## ZnInGaO4 (R3m), Al on Zn's site, ordered model, charge +1, no free-carrier scattering, 1e20 defects/cm³, 300 K, relaxation-time approximation
HSE06 (partly with r²SCAN force constants) + T-matrix and Boltzmann transport results
remark: the same calculation in r2SCAN missed its lab check on dopants that give free carriers; the defect's scattering is probably a little low; the real, disordered material conducts heat much less well
phonon mean free path (below which 50% of the heat is carried): 170 nm

## nickel monoaluminide (Pm$\bar{3}$m), randomly distributed substitutional Ag on Al sites, 2.8 per 100 lattice sites, or 6% of the Al sites
PBEsol results
root-mean-square displacement of the atoms from their lattice sites: 0.07 Å
largest principal strain against the perfect crystal at equal volume (in any cell, uncertain by up to 2 points): 0.3 %

## the gas-phase oxidative addition Ir(hfac)(CO)2 + H2O → IrH(hfac)(OH)(CO)2, hfac: hexafluoroacetylacetonate
ωB97X-D3(BJ) results
O-H distance (broken bond, in the product): 2.58 Å
O-H Mayer bond order (broken bond, in the product): 0.00
Ir-O distance (new bond in the product): 1.98 Å
Ir-O Mayer bond order (new bond in the product): 0.80
Ir-H distance (new bond in the product): 1.57 Å
Ir-H Mayer bond order (new bond in the product): 0.89

## gas-phase abstraction Ti(N(CH3)2)2Cl2 + SiH3 → Ti(N(CH3)2)2Cl + SiH3Cl
PBE0-D3(BJ)//ωB97X-D3(BJ) results
remark: the same calculation in ωB97M-V missed its lab check on activation energies
activation enthalpy at 298 K (from separated reactants, doublet path): -4.9 kJ/mol

## nickel disilicide (Fm$\bar{3}$m), vacancy-mediated Be diffusion, on Si's site, paired with a vacancy of Si
r²SCAN results
Bader charge of Be (at the transition state): 1.55 e
magnetic moment of Be (at the transition state): 0 μB
relaxation volume (at the transition state): -12.9 Å³
shortest Be-Ni distance (at the transition state): 2.37 Å
shortest Be-Si distance (at the transition state): 2.57 Å

## gas-phase protolysis Ti(N(CH3)2)2Cl2 + HI → Ti(N(CH3)2)2ClI + HCl
PW6B95-D3(BJ)//ωB97X-D3(BJ) results
remark: the same calculation in ωB97M-V missed its lab check on activation energies
activation enthalpy at 298 K (from separated reactants, singlet path): 33.0 kJ/mol

## corundum (aluminum oxide), interstitial Ag, charge +2, spin 1/2, about Ci symmetry, nucleus: O with 4 Al at 1.84 to 1.98 Å, 4.63 Å from the atom with the most spin, mean of 2 alike
r²SCAN on HSE06 geometries results
remark: in a test radical the isotropic part was over 25% off the all-electron value
isotropic ¹⁷O hyperfine coupling a: -2.58 MHz
axial ¹⁷O hyperfine coupling b (A∥ = a + 2b): -1.34 MHz

## surface reaction CH$_{3}$CH$_{2}$I_ads → CH$_{2}$CH$_{2}$I_ads + H_ads on Mo(110) with 2.9 × 10¹⁴ cm⁻² of preadsorbed (CH$_{3}$)$_{3}$CN, 1.75 nm² cell
harmonic transition-state theory on RPBE//rev-vdW-DF2 results
remark: an adsorbed state may be short-lived; the barrier may be too high, as the path starts above the reactants' lowest state; the path may rise further; only an estimate, as no saddle converged; further bonds break past the saddle
log10 of the backward rate constant in s⁻¹ (300 °C, per site at unit coverages): 1.6

## α-cristobalite SiO$_{2}$(101) surface with 4.9 single silanol groups per nm², band of the O-H stretch of OH bonded to Si (mixed with the O-H stretch of weakly hydrogen-bonded OH bonded to Si; the lower in wavenumber of 2 such; one mode per cell) at the reacting site before the step La-O-H* + HfCl4 → La-O-HfCl3* + HCl (earlier: LaCp3 binds at O-H and loses Cp as CpH, then H2O replaces the grafted group's Cp with OH, releasing CpH (twice)), 1.6 nm² cell
PBEsol results
remark: not checked against measurements; other bonds also changed, which the equation doesn't show; rough, from few k-points
infrared intensity (per cell, summed over both in-plane directions): 130 km/mol

## interstitial carbon near the 4H-SiC(11$\bar{2}$0)/SiO$_{2}$ interface, 4.6 Å into the amorphous SiO2 from interface 2, bonded to 1 O + 1 Si at charge +2, bonded to 1 O + 2 Si at charge -2
HISS results
remark: one site in one model; includes a wider rearrangement of the stack; not converged with the cell's size; the same calculation in HSE06 missed its lab check
effective correlation energy U (charge 0): 2.24 eV
effective correlation energy U (charge -1): 1.42 eV

## amorphous HfO2 with 6.7 F per nm², Br atom (bonded to H, and to Hf of the surface; donating an H bond to F) of intact adsorbed HBr, coverage 0.84 per nm²
r²SCAN ΔSCF on r²SCAN+rVV10 geometries results
remark: not checked against measurements; one small patch, and a learned potential made the glass; the surface is metastable, as it has a lower form; at best metastable, as a reacted form is lower; a bond of the surface opens
core-level Br 3d5/2 binding-energy shift (relative to Br bonded to H in gaseous HBr): -1.60 eV
initial-state part of the Br 3d5/2 shift (relative to Br bonded to H in gaseous HBr): 0.22 eV
final-state (screening) part of the Br 3d5/2 shift (relative to Br bonded to H in gaseous HBr): -1.82 eV

## zinc-blende aluminum phosphide (F$\bar{4}$3m), Ta on the Al site, charge +2, no free-carrier scattering, 1e20 defects/cm³, 300 K, relaxation-time approximation
HSE06 (partly with r²SCAN force constants) + T-matrix and Boltzmann transport results
remark: the same calculation in r2SCAN missed its lab check on dopants that give free carriers; the defect's scattering is probably a little low; from a small supercell, whose images affect the defect strongly
phonon frequency (below which 50% of the heat is carried): 3.7 THz
phonon mean free path (below which 50% of the heat is carried): 55 nm

## the gas-phase abstraction SnCl2 + GeH3 → SnCl + GeH3Cl
ωB97M-V//ωB97X-D3(BJ) results
reaction enthalpy at 298 K: -12.0 kJ/mol
Gibbs energy of reaction at 100 °C and 1 bar: -5.6 kJ/mol
Gibbs energy of reaction at 200 °C and 1 bar: -3.9 kJ/mol
Gibbs energy of reaction at 300 °C and 1 bar: -2.2 kJ/mol
Gibbs energy of reaction at 400 °C and 1 bar: -0.5 kJ/mol

## rhodium silicide (Pnma), interstitial Br diffusion, at rest Br takes a site of Si and pushes that atom out, in the fastest direction, along [010], under 1 bar of Br2, as if the solution stayed dilute and no compound formed
PBEsol + harmonic transition-state theory on rescaled r²SCAN geometries and vibrations results
remark: not checked against measurements; the lowest interstitial has a host atom off its site, which may take a high barrier to reach; the small cell strains the interstitial, raising its energy; the small cell strains the saddle, raising its energy; a lower path may have been missed
log10 of the permeability in atoms/(m s) (100 °C): -84.5
log10 of the permeability in atoms/(m s) (400 °C): -39.1
log10 of the permeability in atoms/(m s) (800 °C): -18.0

## diffusion of the interstitial N along the Σ9 (221)[1-10] symmetric tilt grain boundary in CsCl-type RuAl
RPBE results
remark: not checked against measurements
segregation energy from the same defect in bulk RuAl (negative if bound): -0.65 eV

## bare Rh(111), band of the up-and-down vibration of H bonded to three Rh (2 modes per cell) at the reacting site after the step H2 → H* + H* (H2 dissociates at a bond to H), 1.0 nm² cell
r²SCAN+rVV10 results
remark: such values missed their lab check in r2SCAN+rVV10; the product may have lower forms
harmonic wavenumber of the band's lowest mode: 1113 cm-1
harmonic wavenumber of the band's highest mode: 1129 cm-1

## amorphous La2Si2O7, one Kr atom, at one cell's bottleneck, centred 1.75 Å from the nearest atom of the undisturbed glass, closest contact Kr to O 2.71 Å, at the transition state
r²SCAN+rVV10 results
remark: a learned potential made the glass; bonds of the glass change; what the saddle joins is unconfirmed; one of the path's saddles is unconfirmed, so the barrier may be too low; a lower path may be missing
harmonic wavenumber of the guest with the glass held still (highest mode): 200 cm-1
harmonic wavenumber of the guest with the glass held still (2nd highest mode): 130 cm-1

## atomic Al adsorbed on Al-terminated γ-TiAl(110) precovered with 17.5 Al per nm², 1.37 nm² cell
rev-vdW-DF2 results
remark: this method missed its lab check on clean surfaces
formation energy (against Al(s)): 0.11 eV
change in adsorption energy from the clean surface (positive if weaker): -0.13 eV

## Si$_{4}$O$_{5}$N$_{2}$ in non-crystalline form, reaction Si-N + HCl → Si-Cl + H-N of one molecule with one Si-N bond, at one 1.62 Å bond picked for a low transition state, with the attacked Si bonded to 4 N, and the leaving N to 2 Si at an angle of 142° to the bond
r²SCAN+rVV10 results
remark: this method missed its lab check on reaction energies; a learned potential made the glass; the attacked bond doesn't fully break
reaction energy (from the free gas and the empty glass, negative if favourable): -0.95 eV

## step cyclo[CH(SiI$_{3}$)CHCHCHCH]* → (C5H5)* + SiI$_{3}$* on Si/Ti-terminated C54-TiSi$_{2}$(131) (axes a < b < c)
rev-vdW-DF2 results
remark: not checked against measurements
reaction energy (each species adsorbed separately): -2.49 eV

## gaseous WOBr2, name: dibromooxotungsten
binary-encounter-Bethe (BEB) theory on G0W0 levels//ωB97X-D3(BJ) results
remark: not checked against measurements; a ground state's spin is unsure
total electron-impact ionization cross section at 10 eV: 0.123 Å²
total electron-impact ionization cross section at 12 eV: 0.620 Å²
total electron-impact ionization cross section at 15 eV: 2.87 Å²
total electron-impact ionization cross section at 20 eV: 6.56 Å²
total electron-impact ionization cross section at 30 eV: 11.0 Å²
total electron-impact ionization cross section at 50 eV: 14.2 Å²

## α-quartz germania (P3$_{1}$21), defect pair of Si on the Ge site and Hf on the Ge site, charge 0, atom: O with 1 Si at 1.61 Å and 1 Hf at 1.94 Å, 1.6 Å from the defect
PBEsol ΔSCF on r²SCAN geometries results
remark: such values missed their lab check
core-level O 1s binding-energy shift (relative to the perfect crystal): -0.61 eV

## cleavage of the Ti–O bond by HF in water for the Ti(OH)$_{2}$F-OTi(OH)$_{3}$ cluster model of TiO$_{2}$, 3 further explicit waters, etchant at 1 mol/L, a path on which the metal first binds the new group
ωB97M-V/SMD//B3LYP-D4 results
remark: this method missed its lab check; includes the metal's uptake of water; the metal may hold too few waters; forms with a further bridge, which can be much lower, were left out
electronic energy of the reactant complex relative to the separated reactants: -101.1 kJ/mol
electronic energy of the first transition state relative to the separated reactants (Ti-F forms): -73.7 kJ/mol
electronic energy of the intermediate relative to the separated reactants (with the bond whole and a new group other than water on the metal): -127.1 kJ/mol
electronic energy of the second transition state relative to the separated reactants (Ti-O breaks): -86.9 kJ/mol
electronic energy of the product complex relative to the separated reactants: -93.5 kJ/mol

## gallium nitride, defect pair of Mn on the Ga site and Be on the Ga site, charge -1, spin 2, about Cs symmetry, nucleus: Ga with 4 N at 1.93 to 1.97 Å, 3.13 Å from the atom with the most spin, mean of 2 alike
r²SCAN on HSE06 geometries results
quadrupole coupling eQVzz/h of ⁶⁹Ga: -9.47 MHz
net spin on the atom (in its Voronoi cell): 0.014 electrons